| Crystal | Symmetry | System | Theory | Remark | Result | expt. |
|---|---|---|---|---|---|---|
| Sc6HfB8N2Cl | R3m | - | DFT-r2SCAN | - | V/N 11.1 A^3/atom | - |
| (100)-oriented Sr3Al2N4 surface | Pnna, orthorhombic | - | r2SCAN+rVV10 | - | E_surf 1.36 J/m^2 | - |
| SrGa2SeS3 | Fddd | (311) surface | DFT-r2SCAN | - | E_surf 0.49 J/m^2 | - |
| ε-Bi2O3 | Pccn, orthorhombic | - | DFT-HSE06 | - | computed bandgap 3.28 eV | Bi2O3 (cubic): band gap = 2.9 eV (300 K, approximate) |
| Sr2Ca5Cd2Se3S6 | P-3m1, trigonal | - | r2SCAN+rVV10 | - | V/N 24.0 A^3/atom | - |
| K2SeCl4 | I4/mmm, tetragonal | - | G0W0 with spin-orbit coupling | - | computed bandgap 4.73 eV | - |
| Ti4Ag2Au3C3 | P6_3/mmc, hexagonal | - | DFT-PBEsol | - | crystal density 10.53 g/cm3; ΔE vs. competing phases 18 meV/atom; electronic DOS g(E_F) 0.32 per eV per atom | - |
| Ag2MgGeS4 | I-4 | - | DFT-HSE06 | - | computed direct gap E_g^dir 2.45 eV; computed fundamental gap including spin–orbit effects 2.44 eV | - |
| (101)-oriented Cs4Ta3VN8 surface | P-4, tetragonal | - | DFT-r2SCAN | may be polar | E_surf 1.35 J/m^2 | - |
| BaNb2O4 | Pbcm, orthorhombic | H interstitial (H_i) | r2SCAN, against HSE06's band edges | - | formation energy of H_i⁺ at the VBM 1.66 eV | - |
| Cu2SiO3 | P4_1, tetragonal | - | DFT-HSE06 | - | computed direct gap E_g^dir 3.44 eV; crystal density 3.15 g/cm3; ΔE vs. competing phases 49 meV/atom | - |
| MgHgSe2 | R-3m, rhombohedral | - | r2SCAN+rVV10 | - | magnetic moment 0.00 Bohr magnetons per atom | - |
| ScSb5O14 | P-1 | (111) surface, on: cation | DFT-r2SCAN | with the H2O split | E_ads(H2O) on a metal or metalloid ion -3.22 eV | - |
| VW8In | I4/mmm, tetragonal | - | DFT-r2SCAN | - | magnetic moment 0.00 Bohr magnetons per atom | - |
| Cs2AgVSe4 | Fddd, orthorhombic | - | r2SCAN+rVV10 | - | ΔH_f -1.05 eV per atom | - |
| NaSi | C2/c | - | DFT-HSE06 | - | computed bandgap 1.63 eV | - |
| (0001)-oriented Pt3Rh6Se16 surface | P3m1, trigonal | - | r2SCAN+rVV10 | - | E_surf 0.28 J/m^2 | - |
| Rb3Cr7O12 | C2/m, monoclinic | - | DFT-r2SCAN | - | elastic shear modulus 73 GPa; E-modulus 183 GPa | - |
| Pt3Cu2Au3B | P-62m, hexagonal | - | DFT-r2SCAN | - | crystal density 17.01 g/cm3; ΔE vs. competing phases 63 meV/atom; cohesive energy (E_coh) 4.68 eV per atom; electronic DOS g(E_F) 0.28 per eV per atom | - |
| Cs2GaAlTi2O8 | P2_1, monoclinic | - | DFT-r2SCAN | - | elastic shear modulus 18 GPa; E-modulus 47 GPa | - |
| Cs2Y2Ti3O10 | P-1, triclinic | - | r2SCAN+U+rVV10 | - | V/N 13.9 A^3/atom | - |
| (118)-oriented V3Tc2 surface | I4/mmm, tetragonal | - | DFT-r2SCAN | - | E_surf 3.43 J/m^2 | - |
| ThAl4C4 | I4, tetragonal | - | DFT-r2SCAN | - | crystal density 5.71 g/cm3; cohesive energy (E_coh) 5.97 eV per atom | - |
| Ti7RuRh5Hg2 | I4mm | - | DFT-r2SCAN | - | average surface energy of the equilibrium crystal shape 1.25 J/m^2; area fraction of the dominant facet family in the Wulff shape 52 %; degree of flatness of the equilibrium particle shape 2.2; elongation of the Wulff polyhedron 1; sphericity (Wulff construction) 0.80; 5 nm particle formation energy -0.458 eV per atom | - |